Simulation summary

MgZr₄Ag [#123] was studied in DFT-r2SCAN, where its average atomic basin volume of magnesium from Bader analysis equals 11.6 Å³, its average atomic basin volume of zirconium from Bader analysis equals 24.1 Å³ and its average atomic basin volume of silver from Bader analysis equals 23.6 Å³. Within DFT-r2SCAN, Rb3Pt2O4 [Cmcm] is found to have an average atomic basin volume of rubidium from Bader analysis of 25.9 Å³, an average atomic basin volume of platinum from Bader analysis of 22.1 Å³ and an average atomic basin volume of oxygen from Bader analysis of 14.1 Å³. tungsten aluminium boride MAB phase was studied in DFT-r2SCAN, where its average atomic basin volume of tungsten from Bader analysis equals 18.4 Å³, its average atomic basin volume of aluminum from Bader analysis equals 7.5 Å³ and its average atomic basin volume of boron from Bader analysis equals 8.7 Å³. La₁₂Mn₅C₁₅ [#189] was studied in DFT-r2SCAN, where its average atomic basin volume of lanthanum from Bader analysis equals 21.9 Å³, its average atomic basin volume of manganese from Bader analysis equals 14.9 Å³ and its average atomic basin volume of carbon from Bader analysis equals 15.4 Å³. Within r2SCAN+rVV10, LiMn₃S₄F₂ [#164] is found to have an average atomic basin volume of lithium from Bader analysis of 3.5 Å³, an average atomic basin volume of manganese from Bader analysis of 10.0 Å³, an average atomic basin volume of sulfur from Bader analysis of 24.1 Å³ and an average atomic basin volume of fluorine from Bader analysis of 14.1 Å³. Within r2SCAN+U, double perovskite Ca₂FeOsO₆ [#14] is found to have an average atomic basin volume of calcium from Bader analysis of 11.2 Å³, an average atomic basin volume of iron from Bader analysis of 7.5 Å³, an average atomic basin volume of osmium from Bader analysis of 10.5 Å³ and an average atomic basin volume of oxygen from Bader analysis of 12.2 Å³. Hf₅Sn₂C₃ [#166] was studied in DFT-r2SCAN, where its average atomic basin volume of hafnium from Bader analysis equals 13.2 Å³, its average atomic basin volume of tin from Bader analysis equals 27.5 Å³ and its average atomic basin volume of carbon from Bader analysis equals 14.2 Å³. Th₃HgC [#221] was studied in DFT-r2SCAN, where its average atomic basin volume of thorium from Bader analysis equals 26.4 Å³, its average atomic basin volume of mercury from Bader analysis equals 36.4 Å³ and its average atomic basin volume of carbon from Bader analysis equals 14.8 Å³. KW₆O₁₄(PO₄)₂ [#6] was studied in r2SCAN+U, where its average atomic basin volume of potassium from Bader analysis equals 18.8 Å³, its average atomic basin volume of tungsten from Bader analysis equals 9.2 Å³, its average atomic basin volume of phosphorus from Bader analysis equals 2.7 Å³ and its average atomic basin volume of oxygen from Bader analysis equals 15.0 Å³. Within DFT-r2SCAN, V₄SnC₂Sb [#187] is found to have an average atomic basin volume of vanadium from Bader analysis of 9.6 Å³, an average atomic basin volume of tin from Bader analysis of 23.5 Å³, an average atomic basin volume of carbon from Bader analysis of 11.7 Å³ and an average atomic basin volume of antimony from Bader analysis of 23.3 Å³. HgTl₂Pb₂ [#139] was studied in DFT-r2SCAN, where its average atomic basin volume of mercury from Bader analysis equals 28.7 Å³, its average atomic basin volume of thallium from Bader analysis equals 29.1 Å³ and its average atomic basin volume of lead from Bader analysis equals 31.2 Å³. Within r2SCAN+rVV10, CsLaPo₂ [#166] is found to have an average atomic basin volume of cesium from Bader analysis of 42.0 Å³, an average atomic basin volume of lanthanum from Bader analysis of 25.1 Å³ and an average atomic basin volume of polonium from Bader analysis of 56.9 Å³. Within r2SCAN+U, BiCrSnO₆ [#102] is found to have an average atomic basin volume of bismuth from Bader analysis of 12.5 Å³, an average atomic basin volume of chromium from Bader analysis of 7.8 Å³, an average atomic basin volume of tin from Bader analysis of 9.9 Å³ and an average atomic basin volume of oxygen from Bader analysis of 12.8 Å³. Within DFT-r2SCAN, CsNdP4O12 [P21/c] is found to have an average atomic basin volume of cesium from Bader analysis of 35.7 Å³, an average atomic basin volume of neodymium from Bader analysis of 15.9 Å³, an average atomic basin volume of phosphorus from Bader analysis of 2.9 Å³ and an average atomic basin volume of oxygen from Bader analysis of 16.0 Å³. Within DFT-r2SCAN, Y₂HfNbN₄ [#10] is found to have an average atomic basin volume of yttrium from Bader analysis of 12.6 Å³, an average atomic basin volume of hafnium from Bader analysis of 11.0 Å³, an average atomic basin volume of niobium from Bader analysis of 12.1 Å³ and an average atomic basin volume of nitrogen from Bader analysis of 13.1 Å³. Ca₂Bi [#139] was studied in r2SCAN+rVV10, where its average atomic basin volume of calcium from Bader analysis equals 17.1 Å³ and its average atomic basin volume of bismuth from Bader analysis equals 58.0 Å³. Ti₃Si [#194] was studied in DFT-r2SCAN, where its average atomic basin volume of titanium from Bader analysis equals 12.9 Å³ and its average atomic basin volume of silicon from Bader analysis equals 23.1 Å³. CuAuO2 [C2/m] was studied in DFT-r2SCAN, where its average atomic basin volume of copper from Bader analysis equals 8.9 Å³, its average atomic basin volume of gold from Bader analysis equals 19.7 Å³ and its average atomic basin volume of oxygen from Bader analysis equals 11.1 Å³. Cs₃Ag₂CaCl₉ [#164] was studied in r2SCAN+rVV10, where its average atomic basin volume of cesium from Bader analysis equals 36.3 Å³, its average atomic basin volume of silver from Bader analysis equals 15.8 Å³, its average atomic basin volume of calcium from Bader analysis equals 12.6 Å³ and its average atomic basin volume of chlorine from Bader analysis equals 29.7 Å³. AgSb₃ [#166] was studied in r2SCAN+rVV10, where its average atomic basin volume of silver from Bader analysis equals 20.8 Å³ and its average atomic basin volume of antimony from Bader analysis equals 27.6 Å³. TlAtCl₄ [#70] was studied in r2SCAN+rVV10, where its average atomic basin volume of thallium from Bader analysis equals 32.1 Å³, its average atomic basin volume of astatine from Bader analysis equals 27.9 Å³ and its average atomic basin volume of chlorine from Bader analysis equals 31.7 Å³. Within DFT-r2SCAN, BaPaTaO6 [P-31c] is found to have an average atomic basin volume of barium from Bader analysis of 26.4 Å³, an average atomic basin volume of protactinium from Bader analysis of 16.4 Å³, an average atomic basin volume of tantalum from Bader analysis of 9.2 Å³ and an average atomic basin volume of oxygen from Bader analysis of 17.1 Å³. Within DFT-r2SCAN, TiPt₂Cu [#139] is found to have an average atomic basin volume of titanium from Bader analysis of 8.8 Å³, an average atomic basin volume of platinum from Bader analysis of 18.5 Å³ and an average atomic basin volume of copper from Bader analysis of 11.1 Å³. Within r2SCAN+U, Sr₃LaMn₄O₁₂ [#25] is found to have an average atomic basin volume of strontium from Bader analysis of 14.9 Å³, an average atomic basin volume of lanthanum from Bader analysis of 16.7 Å³, an average atomic basin volume of manganese from Bader analysis of 6.7 Å³ and an average atomic basin volume of oxygen from Bader analysis of 11.4 Å³.